Simulation summary

Within r²SCAN, orthorhombic ScPt2In2 (#59) is found to have a shear modulus of 37.3 GPa, a Young's modulus of 101 GPa, a Poisson ratio of 0.36, a density of 11 g/cm³, a hydrostatic bulk modulus of 119 GPa and a universal anisotropy index of 0.24.

triclinic Na3Th(PO4)(P2O7) (#2) was studied in r²SCAN, where its shear modulus equals 26.7 GPa, its Young's modulus equals 71.0 GPa, its Poisson ratio equals 0.33, its density equals 4.17 g/cm³, its hydrostatic bulk modulus equals 66.7 GPa and its universal anisotropy index equals 0.74.